{"formula": "pristine Cu(100)", "case": "ordered monolayer of the sulfonic acid C18H38O3S (R-SO3H → RSO3* + ½ H2, R = octadecyl), 5.26 molecules per square nanometre, with 2 in the computational cell", "xc": "r²SCAN+rVV10 on rev-vdW-DF2 geometries", "remark": "this kind of calculation missed its lab check; such changes were mostly too negative", "ΔΦ [eV]": -0.62}
{"formula": "Al₂O₃(0001) (α phase, clean surface)", "case": "ordered monolayer of the thiol C12H10S (R-SH → RS* + H*, R = biphenyl-4-yl, H* on a surface anion), 5.11 molecules per square nanometre, with 2 in the computational cell", "xc": "rev-vdW-DF2", "remark": "this kind of calculation missed its lab check; such changes were mostly too negative", "work function change upon coating (vacuum level shift, no band bending) [eV]": 0.56}
{"formula": "bare Ru(0001)", "case": "ordered monolayer of the thiol C12H26S (R-SH → RS* + ½ H2, R = dodecyl), 4.54 molecules per nm², 2 per cell", "xc": "rev-vdW-DF2", "remark": "this kind of calculation missed its lab check; such changes were mostly too negative", "ΔΦ [eV]": -2.02}
{"formula": "clean monoclinic HfO₂(001)", "case": "ordered monolayer of the thiol C12H26S (R-SH → RS* + H*, R = dodecyl, H* on a surface anion), 3.79 molecules per square nanometre, with 1 in the computational cell", "xc": "BEEF-vdW on rev-vdW-DF2 geometries", "remark": "this kind of calculation missed its lab check; such changes were mostly too negative", "work function change upon coating (vacuum level shift, no band bending) [eV]": -1.15}